First-principles data

| Compound | Case | Method | Remark | Core-level Zr 3d5/2 binding-energy shift (relative to the substrate's own line) [eV] |
|---|---|---|---|---|
| clean monoclinic ZrO2(001) slab | surface Zr atom (bonded to 4 O, and to 2 O of the adsorbate; 0.8 Å below the adsorbate-free surface's top heavy atom) beside reacted acetylacetone (enol) (split into C5H7O2 (on Zr) and H (on O)), adsorption density 0.93 nm⁻² | HSE06 ΔSCF on r²SCAN+rVV10 geometries | its lab check passed, but had no case like this; the surface is metastable, as it has a lower form; other products may be lower; less sure for a transition metal in a compound | -0.03 |